Computed values

LAK on r2SCAN geometries run on amorphous indium-zinc oxide (2:1 In:Zn), O atom (bonded to 4 Zn; 2.73 Å from the defect) at interstitial H (charge -1; as H on metal; nearest metals Zn at 1.6 Å, Zn at 2.2 Å, Zn at 2.7 Å, In at 2.8 Å and Zn at 3.0 Å) (remark: such values missed their lab check; a learned potential made the glass; usually not the lowest form at this charge; includes a lasting rearrangement of the glass; the sign means little, as η is near 1) finished: quadrupole coupling C_Q of ¹⁷O = -1.57 MHz
DFT-r2SCAN run on amorphous mixed oxide of indium, gallium and zinc in the atomic proportions 5:1:6, O atom (bonded to 2 In, 1 Ga and 1 Zn; 2.90 Å from the defect) at interstitial H (charge -1; as a hydroxyl; nearest metals Ga at 2.4 Å, In at 2.5 Å, Ga at 2.5 Å, Zn at 2.6 Å and Zn at 2.6 Å) (remark: such values missed their lab check; a learned potential made the glass; it may ionize in a larger cell; metals trap two of the electrons, and in HSE06 such forms are almost never as stable as charge +1; includes a lasting rearrangement of the glass) finished: quadrupole coupling C_Q of ¹⁷O = -1.75 MHz, field-gradient asymmetry η = 0.57
DFT-r2SCAN run on amorphous mixed oxide of indium, gallium and zinc in the atomic proportions 2:3:1, O atom (bonded to 3 In and 1 Zn at 1.98 to 2.33 Å), undefected host, quenched structure no. 8 (remark: such values missed their lab check; a learned potential made the glass) finished: quadrupole coupling C_Q of ¹⁷O = 3.09 MHz, field-gradient asymmetry η = 0.89
LAK on r2SCAN geometries run on amorphous gallium-zinc oxide (2:1 Ga:Zn), O atom (bonded to 1 Ga and 2 Zn; to 2 Ga and 2 Zn without the defect; 2.16 Å from the defect) at an O vacancy holding one H (charge +1; as H on metal; the missing O was bonded to 2 Ga and 2 Zn; nearest metals Ga at 2.2 Å, Zn at 2.4 Å, Ga at 2.4 Å, Zn at 2.6 Å and Ga at 3.5 Å) (remark: such values missed their lab check; a learned potential made the glass) finished: quadrupole coupling C_Q of ¹⁷O = -4.03 MHz
LAK on r2SCAN geometries run on amorphous gallium-zinc oxide (1:2 Ga:Zn), O atom (bonded to 1 Ga and 2 Zn; 2.79 Å from the defect) at an O vacancy (charge +2; the missing O was bonded to 1 Ga and 3 Zn; nearest metals Zn at 2.1 Å, Ga at 2.3 Å, Zn at 2.5 Å, Zn at 2.7 Å and Zn at 2.9 Å) (remark: such values missed their lab check; a learned potential made the glass; includes a lasting rearrangement of the glass) finished: quadrupole coupling C_Q of ¹⁷O = 4.58 MHz
LAK on r2SCAN geometries run on amorphous gallium-zinc oxide (1:1 Ga:Zn), O atom (bonded to 1 Ga and 3 Zn; 3.09 Å from the defect) at an O vacancy holding one H (charge +1; as H on metal; the missing O was bonded to 1 Ga and 2 Zn; nearest metals Zn at 1.6 Å, Zn at 1.9 Å, Ga at 2.8 Å, Ga at 3.2 Å and Ga at 3.4 Å) (remark: such values missed their lab check; a learned potential made the glass; includes a lasting rearrangement of the glass) finished: quadrupole coupling C_Q of ¹⁷O = -2.37 MHz
HSE06 on r2SCAN geometries run on amorphous indium-zinc oxide (1:3 In:Zn), O atom (bonded to 2 In and 2 Zn; to 1 In and 3 Zn without the defect; 2.99 Å from the defect) at interstitial H (charge +1; as a hydroxyl; nearest metals Zn at 2.4 Å, Zn at 2.5 Å, In at 2.6 Å, In at 2.9 Å and Zn at 2.9 Å) (remark: such values missed their lab check; a learned potential made the glass; includes a lasting rearrangement of the glass) finished: quadrupole coupling C_Q of ¹⁷O = -1.66 MHz
DFT-r2SCAN run on amorphous mixed oxide of indium, gallium and zinc in the atomic proportions 3:1:1, O atom (bonded to 3 In; 3.10 Å from the defect) at an O vacancy (charge +2; the missing O was bonded to 2 In and 2 Zn; nearest metals Zn at 2.2 Å, In at 2.5 Å, Zn at 2.6 Å, In at 2.7 Å and Zn at 3.6 Å) (remark: such values missed their lab check; a learned potential made the glass) finished: quadrupole coupling C_Q of ¹⁷O = 5.46 MHz, field-gradient asymmetry η = 0.51